First-principles data

antimony selenide (Sb2Se3) (space group Pnma), 2D sheet, 4L by PBE+D3(BJ) => conduction band minimum below the vacuum level 4.20 eV; vs measured: Sb2Se3 (Pnma): electron affinity 4.15 eV
orthorhombic silicon phosphide (space group Cmc21), 2D sheet, thickness 1 layer by r²SCAN+D3(BJ) => heat of formation -0.12 eV/atom
silver copper iodide (AgCuI2) (space group P21/m), 2D sheet, 2L by PBE+D3 => conduction band minimum below the vacuum level 3.50 eV
palladium mercury telluride (Pd2HgTe3) (space group P-3m1) by optB88-vdW => near-Fermi-level density of states (DOS, window half-width ≈ 0.4 eV) 0.329 states/eV per atom
Zr2TaC2N (space group I4/mmm) by TPSS => near-Fermi-level density of states (DOS, window half-width ≈ 0.4 eV) 0.288 states/eV per atom
cadmium mercury zinc sulfide (Cd2HgZn2S5) (space group R3m), Ga_Zn (site 2 of 2), 1-in-8 replacement by DFT-r2SCAN (remark: doubtful) => ΔE_sub 1.34 eV
Cs2PbCdBrCl5 (space group Pmmm) by DFT-PBEsol (remark: doubtful: the cell and its end members may not have kept one structure) => ΔH_mix relative to Cs2PbCdBr6 (P4/mmm) and Cs2PbCdCl6 (P4/mmm) -3.139 meV atom⁻¹
Hf-Pt-Cd compound Hf4PtCd, (100)-oriented film, thickness ≈ 12 Å, indexed as {001} in the underlying tetragonal cell, Zr substituted for the outermost Hf by DFT-r2SCAN => near-Fermi-level density of states (DOS, window half-width ≈ 0.2 eV) 1.172 states/eV per atom